HSEsol gives the MgCd2Se2Te (11-20) surface (P3m1) (d_slab = 8.7 Å) a computed VBM–CBM gap of 2.39 eV.
vdW-DF3-opt1 predicts that a 2D sheet of ZrMo2Se4Te2 (Cm) (number of layers: 2) has a computed VBM–CBM gap of 0.00 eV.
HISS predicts that the Cu6InSn (11-20) surface (P-6m2) (d_slab = 8.1 Å) has a computed VBM–CBM gap of 0.00 eV.
HSE12s gives a 2D sheet of NbSe2IBr (P-1) (number of layers: 4) a computed VBM–CBM gap of 1.81 eV.
HISS predicts that the MnNi5Zn6 (001) surface (Immm) (d_slab = 16.9 Å) has a computed VBM–CBM gap of 0.00 eV.
HSEsol predicts that FeAl3 (P42/mnm) has a computed VBM–CBM gap of 0.65 eV.
hybrid DFT (HSE06) predicts that TaMoGe2Si2 (Amm2) has a computed VBM–CBM gap of 0.00 eV.
DFT (PBEsol) predicts that the Pd5Cu4 (101) surface (I4/mmm) (d_slab = 13.4 Å) has a computed VBM–CBM gap of 0.00 eV.
DFT (PBEsol) predicts that the CuGe2As3 (010) surface (Imm2) (d_slab = 11.8 Å) has a computed VBM–CBM gap of 0.00 eV.
hybrid DFT (HSE06) gives IrAu8 (I4/mmm) a computed VBM–CBM gap of 0.00 eV.
evGW0@r2SCAN gives YCuMoWO8 (P1) a computed VBM–CBM gap of 1.89 eV.
DD-r2SCANH gives PbIn2O4 (Fd-3m) a computed VBM–CBM gap of 3.56 eV.
When bulk TaNO (P21/c) is measured, the band gap is 2.4 eV (powder, metal-loaded photocatalyst). DFT (LDA) gives the β-TaNO (110) surface (d_slab = 7.0 Å) a computed VBM–CBM gap of 1.70 eV.
HISS gives Y2InN (Cmcm) a computed VBM–CBM gap of 0.00 eV.
optB88-vdW gives Ag2ZnGeSe4 (C2) a computed VBM–CBM gap of 0.30 eV.
In the lab, bulk Cr2N (P-31m) shows a band gap of 0 eV (metallic, no gap). hybrid DFT (HSE06) gives the beta-chromium heminitride (10-10) surface (P-31m) (d_slab = 4.1 Å) a computed VBM–CBM gap of 0.00 eV.
hybrid DFT (HSE06) predicts that ZrAgZn2 (Fm-3m) has a computed VBM–CBM gap of 0.00 eV.
HSE03 gives the Ca3CuIn3Si2 (10-10) surface (P-62m) (d_slab = 12.5 Å) a computed VBM–CBM gap of 0.00 eV.
HSEsol predicts that the Hf2NiCu3Ga2 (11-20) surface (P3m1) (d_slab = 8.2 Å) has a computed VBM–CBM gap of 0.00 eV.
r2SCAN-L gives LaAuAl6 (P4/mmm) a computed VBM–CBM gap of 0.00 eV.
hybrid DFT (HSE06) gives the PtAuAgZn (110) surface (P4mm) (d_slab = 6.1 Å) a computed VBM–CBM gap of 0.00 eV.
Experimentally, bulk TiAl3 (phase not stated) has a band gap of 0 eV (metallic, no gap). hybrid DFT (HSE06) predicts that the (111) surface of L12 TiAl3 (Pm-3m) (11.4 Å film) has a computed VBM–CBM gap of 0.00 eV.
Experiment gives bulk RhSn2 (C16, I4/mcm) a band gap of 0 eV (a metal, no gap). hybrid DFT (HSE06) gives the (101) surface of RhSn2 (I4/mcm) (6.4 Å film) a computed VBM–CBM gap of 0.00 eV.
hybrid DFT (HSE06) gives the Ta4AlSi (100) surface (I422) (d_slab = 12.4 Å) a computed VBM–CBM gap of 0.00 eV.